tetragonal copper dialuminide (I4/mcm, no. 140), substitutional-interstitial Ru-C pair (Ru on the Cu site), structure: θ phase, supercell size: 96 sites; r²SCAN (remark: not checked against measurements; only an order of magnitude, with no vibrational entropy); log₁₀ K_eq for the pairing reaction X + Y ⇌ XY at 100 °C (dilute limit, concentrations normalized per host atom) 3.9; log₁₀ K_eq for the pairing reaction X + Y ⇌ XY at 400 °C (dilute limit, concentrations normalized per host atom) 2.7